DFT results

Ba8Ca8CrMo7F56 in P1
functional: r2SCAN+U
remark: the magnetic order is undecided
net moment: 0.30 μB per atom

(010) Na4CuTeO6 surface in P2/c
functional: DFT-r2SCAN
surface energy: 0.68 J/m²

ScIn2Se4 in R-3m, scheme: MBD-FI, parts: layers
functional: HSE06+TS
exfoliation energy in HSE06+TS: 21.0 meV/Å²

W2Co21B6 in Fm-3m, (111) surface
functional: the study of adsorption in BEEF-vdW (on RPBE's structures)
spread of the adsorption energy of O over BEEF-vdW's ensemble: 0.16 eV